formula; symmetry; case; method; D(E) averaged from about 0.4 eV below to about 0.4 eV above EF [states/eV per atom]
C15 Co₂Ti; Fd-3m, #227; Zr-for-Ti substitution (ZrTi), with 25% zirconium; DFT (PBEsol); 1.359